According to RPBE//rev-vdW-DF2, the reaction dmap* → CH3N(CH3)CH2C(CH3)O* + H* on Ni/Si-terminated NiSi(111) precovered with 10.4 O per nm² (1.16 nm² cell, dmap: 1-dimethylamino-2-propoxide) (remark: the layer has a lower arrangement that the search missed; the surface itself rearranges; the layer rearranges into a lower form than its reference; the search may have missed a lower arrangement of the layer; may include a further rebuilding of the surface) has a ΔE_TS relative to the clean surface (gas-phase reference for both) of 0.35 eV.